First-principles data

gas-phase dissociation Mg(OMe) → Mg + OCH3 by B2GP-PLYP-D3(BJ)//ωB97X-D3(BJ) (remark: not checked against measurements) => ΔE_diss(0 K) 2.55 eV